DFT results

Crystal  Symmetry  Case  Theory  Remark  Result
YGaF6  No. 225  under biaxial strain of +2% in the (001) plane  PET-MAD-S 1.6+D3(BJ) (machine-learned potential)  -  strain-induced change in total energy 9.983 meV per atom; average in-plane stress (tensile positive) 4.587 GPa
BeZnSeTe  No. 25  +1.5% [001] uniaxial strain  PET-OMat-S+D3(BJ) (machine-learned potential)  -  strain-induced change in total energy 0.938 meV per atom; stress along the uniaxial loading direction (positive for tension) 0.926 GPa
InGaAl2P4  Cm  -4.5% biaxial strain in the (001) plane  r2SCAN  -  strain-induced change in total energy 44.19 meV per atom; average in-plane stress (tensile positive) -7.521 GPa
Ca3Sn2PbTe6  No. 12  under biaxial strain of +1% in the (001) plane  r2SCAN  -  strain-induced change in total energy 1.774 meV per atom; average in-plane stress (tensile positive) 0.842 GPa
ordered In0.25Ga0.25Al0.5N  No. 111  under biaxial strain of +2% in the (001) plane  PET-OMat-S (machine-learned potential)  -  strain-induced change in total energy 6.886 meV per atom; average in-plane stress (tensile positive) 4.427 GPa
ordered Mg0.25Cd0.25Zn0.5Te0.25Se0.75  No. 8  under +1.5% shear between [010] and [001]  PBEsol  -  strain-induced change in total energy 0.383 meV per atom; shear stress τ 0.314 GPa
CdSnZn2Te4  C2/m  +3% biaxial strain in the (010) plane, other dimensions held  PBEsol  doubtful: two programs disagree under PBEsol  strain-induced change in total energy 17.51 meV per atom
ordered Ga0.5Al0.5P0.5Sb0.5  No. 25  under biaxial strain of +3% in the (010) plane  PET-MAD-S 1.6 (machine-learned potential)  -  strain-induced change in total energy 16.51 meV per atom; average in-plane stress (tensile positive) 3.497 GPa
wurtzite silicon carbide  -  -4.5% [0001] uniaxial strain  vdW-DF2  -  strain-induced change in total energy 36.43 meV per atom; stress along the uniaxial loading direction (positive for tension) -23.77 GPa
RbTlPdF3Br  No. 6  +2% biaxial (001) strain at constant perpendicular cell length  PBEsol  -  strain-induced change in total energy 2.763 meV per atom; average in-plane stress (tensile positive) 0.943 GPa
Rb2SeCl4IBr  No. 107  under +0.75% shear between [100] and [001]  PBEsol  -  strain-induced change in total energy 0.042 meV per atom; shear stress τ 0.061 GPa
rock salt zinc oxide  -  -1% [001] uniaxial strain  PET-OMat-S (machine-learned potential)  -  strain-induced change in total energy 0.349 meV per atom; stress along the uniaxial loading direction (positive for tension) -1.065 GPa
ordered Ge0.5Si0.5O2  No. 65  under biaxial strain of -1% in the (001) plane  PBEsol  -  strain-induced change in total energy 2.548 meV per atom; average in-plane stress (tensile positive) -4.684 GPa
BiRhI6  No. 5  -2.25% [100] uniaxial strain  SevenNet-l3i5+D3(BJ) (machine-learned potential)  -  strain-induced change in total energy 1.395 meV per atom; stress along the uniaxial loading direction (positive for tension) -0.534 GPa
chalcopyrite CuGaSe2  I-42d  -0.5% biaxial strain in the (100) plane  r2SCAN+D4  -  strain-induced change in total energy 0.300 meV per atom; average in-plane stress (tensile positive) -0.447 GPa
CdInGaSe2Te2  No. 5  -2.4% [001] uniaxial strain  AM05  -  strain-induced change in total energy 1.599 meV per atom; stress along the uniaxial loading direction (positive for tension) -0.635 GPa
YSeO3F  No. 11  -0.75% [100] uniaxial strain  PET-MAD-S 1.6 (machine-learned potential)  -  strain-induced change in total energy 0.469 meV per atom; stress along the uniaxial loading direction (positive for tension) -1.186 GPa
CaBi  No. 194  under biaxial strain of -0.8% in the (0001) plane  r2SCAN  doubtful  strain-induced change in total energy 1.169 meV per atom
IGZO (InGaZnO4)  No. 160  +2% biaxial (0001) strain at constant perpendicular cell length  r2SCAN  -  strain-induced change in total energy 10.99 meV per atom; average in-plane stress (tensile positive) 7.434 GPa
CaTlSbBr2Cl4  C2  -1.5% uniaxial strain along [001]  r2SCAN  -  strain-induced change in total energy 0.230 meV per atom; stress along the uniaxial loading direction (positive for tension) -0.147 GPa
ordered Mg0.5Zn0.5S0.25Se0.75  No. 156  +2% [11-20] uniaxial strain, lateral dimensions fixed  r2SCAN  -  strain-induced change in total energy 2.544 meV per atom; stress along the uniaxial loading direction (positive for tension) 1.693 GPa
WMo2S5Te  P3m1  -0.5% biaxial strain in the (0001) plane  LDA  -  strain-induced change in total energy 0.702 meV per atom; average in-plane stress (tensile positive) -1.308 GPa
Cu2ZnSiS2Te2  No. 5  under biaxial strain of -1.5% in the (001) plane  PET-MAD-S 1.6 (machine-learned potential)  -  strain-induced change in total energy 3.237 meV per atom; average in-plane stress (tensile positive) -1.609 GPa
ordered LaBr2I0.5Cl0.5  No. 38  under +1.2% shear between [010] and [100]  MS1  -  strain-induced change in total energy 0.240 meV per atom; shear stress τ 0.178 GPa